First-principles data

*CCHCCHO → *CCHCCO + *H over Ru(10-15) | rev-vdW-DF2 (remark: this method missed its lab check) | E_TS − E_IS, with the adsorbed reactant as initial state 0.99 eV
elementary step SiBrI₂* → SiBrI* + I* over the silicon-terminated (021) facet of C49-phase TiSi₂ (axis convention a < c < b) | optB88-vdW//rev-vdW-DF2 (remark: the same calculation in rev-vdW-DF2 missed its lab check; the surface itself rearranges; an adsorbate has partly split; further bonds break past the saddle) | E_TS − E_IS, with the adsorbed reactant as initial state 0.08 eV
CH₃CH₂CH₂CH₃* → CH₃CH₂CH₂CH₂* + H* on the Si-terminated (10-11) surface of hexagonal MoSi₂ | RPBE//rev-vdW-DF2 (remark: the reactant is unbound in this method, so this means little) | E_TS − E_IS, with the adsorbed reactant as initial state 1.67 eV
*CH₃CH₂CH₂CH₃ → *CH₃CH₂CH₂CH₂ + *H on the N/Ti-terminated TiN(100) facet | r2SCAN+rVV10//rev-vdW-DF2 (remark: the same calculation in rev-vdW-DF2 missed its lab check) | E_TS − E_IS, with the adsorbed reactant as initial state 1.49 eV | saddle-point energy with respect to the gaseous reactant 0.96 eV